| formula | symmetry | functional | cell volume per atom [Å³ per atom] |
|---|---|---|---|
| MnSeI | No. 59 | r2SCAN+rVV10 | 27.9 |
| Ca₆Cu₃N₅ | No. 105 | r2SCAN | 16.5 |
| K₅Np₂F₁₂ | No. 2 | r2SCAN+U | 18.2 |
| La₃AuIn₃ | No. 12 | r2SCAN | 29.9 |